First-principles data

Crystal	System	Functional	d(I–H) at the transition state for the bond being cleaved [Å]	Imaginary frequency of the transition state (magnitude, rigid slab) [cm^-1]	net Bader charge of the adsorbate at the transition state [e]	ZPE difference between transition state and initial state [eV]
elementary step HI* + * → H* + I* on Mo(321) with 6.3 I/nm² pre-adsorbed	1.11 nm² of surface per periodic cell	rev-vdW-DF2	1.83	493	-0.16	-0.07